Calculated properties

Compound	Case	Functional	Remark	Result
amorphous multicomponent oxide with In, Ga and Zn cations in a mole ratio of 5:1:6	O atom (bonded to 1 In and 3 Zn; 2.53 Å from the defect) at an O vacancy (charge +2; the missing O was bonded to 2 In and 2 Zn; nearest metals Zn at 2.1 Å, In at 2.2 Å, In at 2.3 Å, Zn at 2.4 Å and Zn at 3.2 Å)	DFT-r2SCAN	not checked against measurements; a learned potential made the glass; without the cell's charged background, about 0.2 eV higher per unit of positive charge; with the core hole its sign may differ	initial-state oxygen 1s core-electron binding energy minus its mean value in the film without defects 0.17 eV; O 1s BE shift (initial state only, same atom, defective minus pristine) 0.32 eV
amorphous Ga-Zn oxide (Ga:Zn = 1:5)	O atom (bonded to 4 Zn; 2.85 Å from the defect) at an O vacancy holding one H (charge +1; as H on metal; the missing O was bonded to 1 Ga and 3 Zn; nearest metals Zn at 1.9 Å, Ga at 2.0 Å, Zn at 2.0 Å, Zn at 2.4 Å and Zn at 3.1 Å)	DFT-r2SCAN	not checked against measurements; a learned potential made the glass; without the cell's charged background, about 0.2 eV higher per unit of positive charge; with the core hole its sign may differ	initial-state oxygen 1s core-electron binding energy minus its mean value in the film without defects -0.05 eV; O 1s BE shift (initial state only, same atom, defective minus pristine) -0.16 eV
amorphous InZnO_x (In/Zn = 2/1)	O atom (bonded to 2 In and 2 Zn; 3.92 Å from the defect) at two interstitial H from a split H2 (charge 0; as one H on metal and a hydroxyl; the metals nearest to either H are Zn at 1.8 Å, In at 2.0 Å, Zn at 2.5 Å, In at 2.6 Å and In at 2.6 Å)	DFT-r2SCAN	not checked against measurements; a learned potential made the glass; with the core hole its sign may differ	initial-state oxygen 1s core-electron binding energy minus its mean value in the film without defects -0.16 eV; O 1s BE shift (initial state only, same atom, defective minus pristine) 0.02 eV
amorphous multicomponent oxide with In, Ga and Zn cations in a mole ratio of 1:2:1	O atom (bonded to 1 In, 1 Ga and 2 Zn; 2.99 Å from the defect) at an O vacancy holding one H (charge +1; as H on metal; the missing O was bonded to 1 In and 2 Ga; nearest metals Ga at 1.6 Å, Ga at 2.8 Å, In at 2.8 Å, In at 2.9 Å and Zn at 3.2 Å)	DFT-r2SCAN	not checked against measurements; a learned potential made the glass; without the cell's charged background, about 0.2 eV higher per unit of positive charge; with the core hole its sign may differ	initial-state oxygen 1s core-electron binding energy minus its mean value in the film without defects 0.08 eV; O 1s BE shift (initial state only, same atom, defective minus pristine) -0.01 eV
In₂O₃ with an amorphous structure	O atom (bonded to 4 In; 3.32 Å from the defect) at an O vacancy (charge 0; the missing O was bonded to 4 In; nearest metals In at 1.9 Å, In at 2.0 Å, In at 2.4 Å, In at 2.5 Å and In at 3.6 Å)	DFT-r2SCAN	not checked against measurements; a learned potential made the glass; it may ionize in a larger cell; with the core hole its sign may differ	initial-state oxygen 1s core-electron binding energy minus its mean value in the film without defects 0.51 eV; O 1s BE shift (initial state only, same atom, defective minus pristine) -0.12 eV
amorphous multicomponent oxide with In, Ga and Zn cations in a mole ratio of 3:1:1	O atom (neighbours Ga at 1.91 Å (which has 5 O), In at 2.07 Å (5 O), In at 2.15 Å (6 O)), defect-free, melt-quenched sample 5	DFT-r2SCAN	not checked against measurements; a learned potential made the glass	initial-state oxygen 1s core-electron binding energy minus its mean value in the film without defects -0.29 eV
amorphous multicomponent oxide with In, Ga and Zn cations in a mole ratio of 1:3:6	O atom (neighbours Zn at 1.93 Å (which has 4 O), Zn at 1.95 Å (4 O), Zn at 1.98 Å (3 O), Zn at 2.17 Å (5 O); 3.12 Å from the defect) at interstitial H (charge -1; as H on metal; nearest metals Zn at 1.6 Å, In at 2.2 Å, Zn at 2.6 Å, Ga at 2.7 Å and Ga at 3.1 Å)	DFT-r2SCAN	not checked against measurements; a learned potential made the glass; usually not the lowest form at this charge; includes a lasting rearrangement of the glass; without the cell's charged background, about 0.2 eV higher per unit of positive charge; with the core hole its sign may differ	initial-state oxygen 1s core-electron binding energy minus its mean value in the film without defects -0.04 eV; O 1s BE shift (initial state only, same atom, defective minus pristine) -0.31 eV
amorphous GaZnO_x (Ga/Zn = 1/2)	O atom (bonded to 1 Ga and 3 Zn; 3.13 Å from the defect) at an O vacancy holding two H (charge +2; as one H on metal and a hydroxyl; the missing O was bonded to 1 Ga and 3 Zn; nearest metals Ga at 1.7 Å, Zn at 2.1 Å, Zn at 2.3 Å, Zn at 2.9 Å and Ga at 3.4 Å)	DFT-r2SCAN	not checked against measurements; a learned potential made the glass; without the cell's charged background, about 0.2 eV higher per unit of positive charge; with the core hole its sign may differ	initial-state oxygen 1s core-electron binding energy minus its mean value in the film without defects 0.51 eV; O 1s BE shift (initial state only, same atom, defective minus pristine) 0.11 eV